triclinic Mg5ZnS2Se2Te2 [P1] by DFT-HSE06 (remark: doubtful: it includes the strain energy of another functional's geometry) -> energy of mixing from Zn3SSeTe and Mg3SSeTe in the Cm structure 13.38 meV/atom
triclinic MgZn2SSeTe [P1] by rMS-RPBEl (remark: doubtful: it includes the strain energy of another functional's geometry) -> energy of mixing from Zn3SSeTe and Mg3SSeTe in the Cm structure 20.00 meV/atom